| crystal | system | theory | remark | initial-state ΔBE(C 1s) due to the defect (avg. of 2 atoms, lower ΔBE of 2 site types 2.1 Å from defect center) [eV] | initial-state C 1s core-level shift (CLS) in binding energy due to the defect for a single atom at 2.1 Å from its centre (higher in value of 2 inequivalent sites there) [eV] | O 1s ΔBE due to the defect (initial state, single atom, r = 2.9 Å from the defect centre) [eV] | O 1s ΔBE due to the defect (initial state, single atom, r = 3.0 Å from the defect centre) [eV] | defect-induced initial-state Si 2p binding-energy shift averaged over 3 atoms 3.1 Å from the defect center [eV] | O 1s ΔBE due to the defect (initial state, single atom, r = 3.1 Å from the defect centre) [eV] |
|---|---|---|---|---|---|---|---|---|---|
| SiO2 on the polar faces of 4H-SiC | Si dangling bond (backed by three C) with Sb in place of the Si (charge +1; spin moment 1 μB; 0.5 Å into the 4H-SiC from the interface at the Si face (0001) of 4H-SiC; nearest its centre are Sb at 0.0 Å, C at 2.1 Å and C at 2.1 Å) in a stack | PBEsol on HSE06 geometries | atoms' shifts narrowly missed their lab check; one small model of the interface | 0.99 | 1.11 | 0.89 | 0.59 | 0.44 | 0.56 |